First-principles data

r²SCAN+rVV10 run on Ag-Bi compound AgBi in P63/mmc finished: unscreened free-electron (Drude) plasma energy = 7.57 eV, smallest principal Drude plasma energy ħω_p = 7.47 eV, lowest plasmon energy = 10.85 eV, −Re(ε)/Im(ε) at a wavelength of 633 nm = 1.4, total solar absorptance of an opaque surface = 22 %, visible light transmission (VLT) through a 10 nm film = 31 %
DFT (r2SCAN) run on Zr-Au-Zn compound ZrAu3Zn2 in P-3m1 finished: unscreened free-electron (Drude) plasma energy = 4.18 eV, smallest principal Drude plasma energy ħω_p = 3.71 eV, lowest plasmon energy = 12.21 eV, −Re(ε)/Im(ε) at a wavelength of 633 nm = 0.29, total solar absorptance of an opaque surface = 35 %, visible light transmission (VLT) through a 10 nm film = 25 %
DFT (r2SCAN) run on PdPtSb in Pnma finished: unscreened free-electron (Drude) plasma energy = 4.76 eV, smallest principal Drude plasma energy ħω_p = 3.59 eV, lowest plasmon energy = 16.15 eV, −Re(ε)/Im(ε) at a wavelength of 633 nm = 0.15, total solar absorptance of an opaque surface = 40 %, visible light transmission (VLT) through a 10 nm film = 30 %
DFT (r2SCAN) run on Ca-Y-Ni-In compound CaYNi2In4 in Amm2 finished: unscreened free-electron (Drude) plasma energy = 3.98 eV, smallest principal Drude plasma energy ħω_p = 3.72 eV, lowest plasmon energy = 12.32 eV, −Re(ε)/Im(ε) at a wavelength of 633 nm = 0.02, total solar absorptance of an opaque surface = 43 %, visible light transmission (VLT) through a 10 nm film = 25 %
DFT (r2SCAN) run on MgNiRh2 in P4/mmm finished: unscreened free-electron (Drude) plasma energy = 4.60 eV, lowest plasmon energy = 15.95 eV, −Re(ε)/Im(ε) at a wavelength of 633 nm = 0.66, total solar absorptance of an opaque surface = 28 %, visible light transmission (VLT) through a 10 nm film = 22 %, spectral width of the hyperbolic regime = 0.00 eV
DFT (r2SCAN) run on Y-Mg-Au compound Y3MgAu4 in R-3m finished: unscreened free-electron (Drude) plasma energy = 4.46 eV, smallest principal Drude plasma energy ħω_p = 4.20 eV, lowest plasmon energy = 12.23 eV, −Re(ε)/Im(ε) at a wavelength of 633 nm = 0.92, total solar absorptance of an opaque surface = 34 %, visible light transmission (VLT) through a 10 nm film = 48 %
DFT (r2SCAN) run on La-Ni-Zn-Ga compound LaNiZnGa2 in Imm2 finished: unscreened free-electron (Drude) plasma energy = 4.78 eV, smallest principal Drude plasma energy ħω_p = 4.36 eV, lowest plasmon energy = 13.53 eV, −Re(ε)/Im(ε) at a wavelength of 633 nm = 0.24, total solar absorptance of an opaque surface = 39 %, visible light transmission (VLT) through a 10 nm film = 29 %
DFT (r2SCAN) run on Pd-Zn-Al compound Pd4ZnAl3 in R-3m finished: unscreened free-electron (Drude) plasma energy = 7.78 eV, smallest principal Drude plasma energy ħω_p = 7.29 eV, lowest plasmon energy = 17.41 eV, −Re(ε)/Im(ε) at a wavelength of 633 nm = 4.2, total solar absorptance of an opaque surface = 23 %, visible light transmission (VLT) through a 10 nm film = 68 %
r²SCAN+rVV10 run on barium indium bismuth antimonide (Ba2In2Bi2Sb) in C2/m finished: unscreened free-electron (Drude) plasma energy = 4.23 eV, smallest principal Drude plasma energy ħω_p = 1.09 eV, lowest plasmon energy = 10.29 eV, total solar absorptance of an opaque surface = 44 %, visible light transmission (VLT) through a 10 nm film = 34 %, spectral width of the hyperbolic regime = 0.85 eV
DFT (r2SCAN) run on gold tin antimonide (Au6Sn2Sb) in C2/m finished: unscreened free-electron (Drude) plasma energy = 6.26 eV, smallest principal Drude plasma energy ħω_p = 5.16 eV, lowest plasmon energy = 10.34 eV, −Re(ε)/Im(ε) at a wavelength of 633 nm = 0.75, total solar absorptance of an opaque surface = 24 %, visible light transmission (VLT) through a 10 nm film = 18 %
DFT (r2SCAN) run on Y-Mn-Ga compound Y2MnGa6 in Fm-3m finished: unscreened free-electron (Drude) plasma energy = 4.42 eV, lowest plasmon energy = 14.38 eV, total solar absorptance of an opaque surface = 43 %, visible light transmission (VLT) through a 10 nm film = 19 %, average interband contribution to Im(ε) in the 800–2500 nm range = 28
DFT (r2SCAN) run on Sr-Au-Al compound Sr3Au2Al4 in C2/m finished: unscreened free-electron (Drude) plasma energy = 4.17 eV, smallest principal Drude plasma energy ħω_p = 3.57 eV, lowest plasmon energy = 11.21 eV, −Re(ε)/Im(ε) at a wavelength of 633 nm = 1.5, total solar absorptance of an opaque surface = 34 %, visible light transmission (VLT) through a 10 nm film = 53 %
r²SCAN+rVV10 run on strontium rhodium iridium germanide (Sr2RhIrGe2) in Ibam finished: unscreened free-electron (Drude) plasma energy = 3.28 eV, smallest principal Drude plasma energy ħω_p = 2.86 eV, lowest plasmon energy = 12.37 eV, total solar absorptance of an opaque surface = 53 %, visible light transmission (VLT) through a 10 nm film = 39 %, spectral width of the hyperbolic regime = 0.00 eV
DFT (r2SCAN) run on Y2Ni3Ga4Al in P-4m2 finished: unscreened free-electron (Drude) plasma energy = 4.71 eV, smallest principal Drude plasma energy ħω_p = 2.76 eV, lowest plasmon energy = 14.46 eV, −Re(ε)/Im(ε) at a wavelength of 633 nm = 0.44, total solar absorptance of an opaque surface = 39 %, visible light transmission (VLT) through a 10 nm film = 35 %
DFT (r2SCAN) run on Mg-Ag-Au-Zn compound Mg2AgAu4Zn in P4/mmm finished: unscreened free-electron (Drude) plasma energy = 8.13 eV, smallest principal Drude plasma energy ħω_p = 7.71 eV, −Re(ε)/Im(ε) at a wavelength of 633 nm = 1.3, total solar absorptance of an opaque surface = 16 %, visible light transmission (VLT) through a 10 nm film = 25 %, spectral width of the hyperbolic regime = 0.00 eV
DFT (r2SCAN) run on Ti-Nb-Pt compound TiNb2Pt in P42/mmc finished: unscreened free-electron (Drude) plasma energy = 3.45 eV, smallest principal Drude plasma energy ħω_p = 3.09 eV, lowest plasmon energy = 13.46 eV, −Re(ε)/Im(ε) at a wavelength of 633 nm = 0.26, total solar absorptance of an opaque surface = 34 %, visible light transmission (VLT) through a 10 nm film = 13 %
DFT (r2SCAN) run on barium cobalt ruthenium phosphide (BaCoRuP2) in I-4m2 finished: unscreened free-electron (Drude) plasma energy = 3.38 eV, smallest principal Drude plasma energy ħω_p = 2.17 eV, lowest plasmon energy = 13.27 eV, total solar absorptance of an opaque surface = 54 %, visible light transmission (VLT) through a 10 nm film = 35 %, spectral width of the hyperbolic regime = 0.00 eV
DFT (r2SCAN) run on Sr3Rh7B2 in R-3m finished: unscreened free-electron (Drude) plasma energy = 3.67 eV, smallest principal Drude plasma energy ħω_p = 3.06 eV, lowest plasmon energy = 9.98 eV, −Re(ε)/Im(ε) at a wavelength of 633 nm = 0.58, total solar absorptance of an opaque surface = 35 %, visible light transmission (VLT) through a 10 nm film = 34 %
DFT (r2SCAN) run on Ba-Au-In compound Ba5Au4In in P4/mmm finished: unscreened free-electron (Drude) plasma energy = 3.92 eV, smallest principal Drude plasma energy ħω_p = 3.31 eV, lowest plasmon energy = 2.91 eV, transparency bandwidth above the plasmon resonance = 0.00 eV, −Re(ε)/Im(ε) at a wavelength of 633 nm = 0.44, total solar absorptance of an opaque surface = 43 %
DFT (r2SCAN) run on Zr3NiPd2Zn3 in P-62m finished: unscreened free-electron (Drude) plasma energy = 3.48 eV, smallest principal Drude plasma energy ħω_p = 2.88 eV, lowest plasmon energy = 14.19 eV, −Re(ε)/Im(ε) at a wavelength of 633 nm = 0.09, total solar absorptance of an opaque surface = 40 %, visible light transmission (VLT) through a 10 nm film = 20 %
DFT (r2SCAN) run on barium gold silicide (Ba2Au6Si3) in P-62m finished: unscreened free-electron (Drude) plasma energy = 3.82 eV, smallest principal Drude plasma energy ħω_p = 3.55 eV, lowest plasmon energy = 11.66 eV, −Re(ε)/Im(ε) at a wavelength of 633 nm = 0.19, total solar absorptance of an opaque surface = 44 %, visible light transmission (VLT) through a 10 nm film = 37 %
DFT (r2SCAN) run on Ca-Pd-Bi compound Ca2Pd6Bi in C2/m finished: unscreened free-electron (Drude) plasma energy = 3.95 eV, smallest principal Drude plasma energy ħω_p = 3.45 eV, −Re(ε)/Im(ε) at a wavelength of 633 nm = 0.41, total solar absorptance of an opaque surface = 39 %, visible light transmission (VLT) through a 10 nm film = 32 %, spectral width of the hyperbolic regime = 0.00 eV
DFT (r2SCAN) run on Sc-Ru-Ag compound Sc6Ru5Ag in Immm finished: unscreened free-electron (Drude) plasma energy = 5.25 eV, smallest principal Drude plasma energy ħω_p = 5.10 eV, lowest plasmon energy = 10.89 eV, total solar absorptance of an opaque surface = 42 %, visible light transmission (VLT) through a 10 nm film = 33 %, spectral width of the hyperbolic regime = 0.00 eV
DFT (r2SCAN) run on Ti-Rh-Ga compound TiRh6Ga in P4/mmm finished: unscreened free-electron (Drude) plasma energy = 4.49 eV, smallest principal Drude plasma energy ħω_p = 4.41 eV, lowest plasmon energy = 10.78 eV, −Re(ε)/Im(ε) at a wavelength of 633 nm = 0.17, total solar absorptance of an opaque surface = 31 %, visible light transmission (VLT) through a 10 nm film = 11 %